Computed values

interstitial Cl in amorphous Ga-Zn oxide (Ga:Zn = 5:1), at a site where it rests at charge -1 as a chloride ion, with Cl bonded to Zn at 2.26 Å, Ga at 2.49 Å, Zn at 2.76 Å, Fermi level at the conduction band minimum, against ½Cl2 by DFT (r2SCAN) (remark: a learned potential made the glass; not checked against measurements; one site in one model) → formation energy of the defect in the -1 charge state -1.16 eV